Computed values

V_O–2F complex near the interface of a-HfO$_2$ on a-InGa$_3$Zn$_2$O$_8$, 0.7 Å into the a-InGa$_3$Zn$_2$O$_8$ from interface 1 | DFT-HSE06 (remark: one site in one model; a nearby site is lower; a lower state of another sort isn't counted; a lower structure may be missing; not checked against measurements) | interstitial-F binding energy (positive if bound) relative to 2 separate F_i 5.4 Å into amorphous InGa$_3$Zn$_2$O$_8$, Fermi energy at the a-InGa$_3$Zn$_2$O$_8$ VBM: 1.96 eV | E$_b$ (positive = bound) vs. 2 isolated interstitial F atoms 5.4 Å into a-InGa$_3$Zn$_2$O$_8$, E$_F$ at midgap of a-InGa$_3$Zn$_2$O$_8$: 1.96 eV